Calculated properties

## BeCuGaS₃ in Cc, #9
MS1 results
me*: 0.28 m_e

## r-BN in R3m, +4.5% shear strain between [1-100] and [11-20]
SCAN results
me*: 0.48 m_e